{"formula": "gaseous ErC14H19O in the saturated vapor over solid Er2(OtBu)2(C5H5)4", "case": "P21/c molecular crystal with 2 formula units in the primitive unit cell", "xc": "r²SCAN-D4//rev-vdW-DF2", "remark": "the same calculation in rev-vdW-DF2 missed its lab check on differences between like compounds; melting and decomposition are ignored; this method overstates metal-organics' vapor pressures, on average over tenfold; a very soft mode may overstate the entropy and pressure", "mole fraction at the temperature giving a vapor pressure of 1 Torr": 0.73}